Computed values

Task: estimate the HSE06 on r2SCAN geometries result for an O atom (bonded to 1 Ga and 3 Zn; 3.13 Å from the defect) at interstitial H (charge -1; as a hydroxyl; nearest metals Ga at 2.2 Å, Zn at 2.4 Å, In at 2.7 Å, Ga at 2.8 Å and Zn at 2.9 Å) in InGaZnO4 in a low-density amorphous state at 5.53 g/cm³ (remark: such values missed their lab check; a learned potential made the glass; metals trap two of the electrons, and in HSE06 such forms are almost never as stable as charge +1; includes a lasting rearrangement of the glass; the sign means little, as η is near 1).
Answer: electric quadrupole coupling constant C_Q of the O-17 nucleus -2.86 MHz

Task: estimate the scalar-relativistic MP2 result for an isolated pair of neutral V and I atoms (lowest electronic state found, head-on collision, by centre-of-mass energy) (remark: not checked against measurements).
Answer: turning-point distance for a collision energy of 1000 eV 0.615 Å and turning-point distance for a collision energy of 3000 eV 0.4335 Å

Task: estimate the r2SCAN+rVV10 result for the etch step *CuF + *F → CuF2(g) (the Cu is an adatom, and takes F from the terrace) on Cu(100) with a terrace F coverage of 8.9 nm⁻² (1.01 nm^2 surface supercell) (remark: not checked against measurements; the open-shell product is less sure; the saddle may be that of another motion).
Answer: overall barrier including desorption (largest rise from any state to a later one) 3.09 eV

Task: estimate the LAK on r2SCAN geometries result for an In atom (bonded to 6 O; 2.68 Å from the defect) at interstitial H (charge +1; as a hydroxyl; nearest metals Zn at 2.4 Å, In at 2.6 Å, Ga at 2.6 Å, In at 2.7 Å and In at 2.8 Å) in amorphous In-Ga-Zn oxide (In:Ga:Zn = 10:1:1) (remark: such values missed their lab check, which had only other elements; a learned potential made the glass).
Answer: QCC C_Q for In-115 155 MHz

Task: estimate the ωB97M-V//ωB97X-D3(BJ) result for AuS(g) + e⁻ → Au⁻(g) + S(g) (remark: not checked against measurements; unsure, as CCSD(T) disagrees; includes a large, rough spin-orbit shift).
Answer: 0 K thermochemical threshold energy 0.78 eV

Q: What does optB88-vdW//r2SCAN+rVV10 give for the reaction Hf(NMe2)4 → C8H23HfN4* + H* (by C-H scission; Hf(NMe2)4 = tetrakis(dimethylamido)hafnium) at a full inhibitor layer of butanal (bound by butanal → C4H7O* + ½ H2; 3.8 per nm²), less one molecule per cell, on bare (0001) face of ruthenium (simulation cell cross-section 1.57 nm²) (remark: not checked against measurements)?
A: The E_TS − E(separated reactants) is -0.40 eV, the E_TS − E_IS, with the adsorbed state as initial state (IS) is 0.48 eV, the E_TS(inhibited) − E_TS(uninhibited), each at its best site is 2.33 eV and the energy of the adsorbed products relative to the separated reactants is -0.94 eV.

Q: What does ωB97X-D3(BJ) give for gaseous AsO2(OH)⁻ (doublet, anion of: hydroxodioxoarsenic)?
A: The Hirshfeld charge q(As) is 0.28 e, the min. Hirshfeld charge, single terminal O on central As is -0.53 e, the maximum Hirshfeld charge among terminal O ligands on the As center is -0.51 e, the Hirshfeld charge on the OH ligand is -0.24 e, the As Hirshfeld spin population is 0.44 and the lowest Hirshfeld spin on a single terminal O at the As centre is 0.22.

Q: What does scalar-relativistic r2SCAN give for a single gas-phase pair of neutral Be and Sb atoms (lowest-lying state found, measured from the free-atom dissociation limit) (remark: not checked against measurements)?
A: The pair interaction energy at an interatomic distance of 0.125 Å is 9322.1 eV, the pair interaction energy at an interatomic distance of 0.15 Å is 6803.6 eV, the pair interaction energy at an interatomic distance of 0.2 Å is 4031.7 eV, the pair interaction energy at an interatomic distance of 0.25 Å is 2553.7 eV, the pair interaction energy at an interatomic distance of 0.3 Å is 1685.7 eV and the pair interaction energy at an interatomic distance of 0.35 Å is 1160.4 eV.

Task: estimate the PBEsol on r2SCAN geometries result for slip by 1/2[1-10] on (111) in ZnS (space group F-43m) (in the shuffle set, under 3% compressive strain along the plane's normal, counting the work against that constant stress) (remark: not checked against measurements).
Answer: unstable stacking energy, atoms relaxed laterally as well as along the fault normal 752 mJ/m²

Task: estimate the PBE0-D3(BJ)//ωB97X-D3(BJ) result for gaseous SnCl2(OiPr) (name: dichloro(isopropoxo)tin) (remark: not checked against measurements; the ion is at best metastable).
Answer: adiabatic ionization energy 8.08 eV

Q: What does harmonic transition-state theory on RPBE//rev-vdW-DF2 give for (CH3)3CN_ads → CH3C(CH2)(CH3)N_ads + H_ads on silicon-terminated Mo3Si(110)?
A: The log10 of the forward rate constant in s⁻¹ at 200 °C is -1.8, the log10 of the forward rate constant in s⁻¹ at 300 °C is 0.7, the log10 of the forward rate constant in s⁻¹ at 400 °C is 2.4 and the log10 of the reverse rate constant in s⁻¹ at 300 °C, per site at unit coverages is 4.6.

Q: What does DFT (r2SCAN) give for Mo (space group Im-3m) (in tension along [210], other stresses relaxed)?
A: The ρv² of the slowest elastic wave at 12.5% elongation is 17.2 GPa.